When N_O-H complex near the a-SiO2/a-InGaZnO4 interface (6.3 Å into the amorphous InGaZnO4 from interface 2) is calculated with HSE06 (remark: one site in one model; shallow levels aren't counted; the passivant doesn't stay bonded at the defect; includes a wider rearrangement of the stack; a more oxidized form may be more stable), the thermodynamically stable charge state with EF at the valence band maximum of amorphous InGaZnO4 is 6 e and the defect charge state with the Fermi level at the conduction band edge of amorphous InGaZnO4 is 0.00 e.